Computed values

compound & symmetry & theory & Debye temperature from elastic wave velocities [K] \\
\hline
sodium lithium titanium oxide (Na$_2$Li$_2$TiO$_4$) & C2/m & DFT-PBEsol & 621.5 \\